MgMoTi2 [P4/mmm, No. 123], (110) slab, 11.4 Å film | DFT (r2SCAN) | surface formation energy: 1.91 J/m²
PbSn2Te3 [Immm, No. 71], (010) slab, 15.9 Å film | rev-vdW-DF2 (remark: doubtful: it includes the strain energy of another functional's geometry) | surface formation energy: 0.34 J/m²
Cu4Ni3 [C2/m, No. 12], (100) slab, 12.3 Å film | DFT (PBEsol) | surface formation energy: 2.11 J/m²
HfCo6Zn5 [Cmmm], (010) surface, 12.2 Å film | MACE-MPA-0 (machine-learned potential) | surface formation energy: 1.58 J/m²
GaMn2W [Fm-3m, No. 225], (110) slab, 6.2 Å film | PET-OMat-S (machine-learned potential) | surface formation energy: 2.21 J/m²
Ta2W9Mo [P-3m1], (10-10) surface, 3.9 Å film | DFT (r2SCAN) | surface formation energy: 3.53 J/m²
Au3Sn2 [Fdd2], (010) surface, 10.4 Å film | DFT (r2SCAN) | surface formation energy: 0.44 J/m²
Ca2O3Sr [P-3m1, No. 164], (10-10) slab, 12.0 Å film | LDA (VWN) (remark: doubtful: it includes the strain energy of another functional's geometry) | surface formation energy: 1.92 J/m²
Ba2SrCa [R3m], (11-20) surface, 8.3 Å film | r2SCAN+SOC (remark: doubtful: it includes the strain energy of another functional's geometry) | surface formation energy: 0.37 J/m²
CrIr [P-6m2, No. 187], (11-20) slab, 12.0 Å film | DFT (r2SCAN) (remark: doubtful: the cells may be in different spin or electronic states, so their differences needn't come from the stated change) | surface formation energy: 3.17 J/m²
NbNiB2 [Pnma], (001) surface, 4.1 Å film | HSE12 (remark: doubtful: it includes the strain energy of another functional's geometry) | surface formation energy: 3.14 J/m²
Al4As4CdSe [R3m, No. 160], (11-20) slab, 6.1 Å film | hybrid DFT (HSE06) | surface formation energy: 0.72 J/m²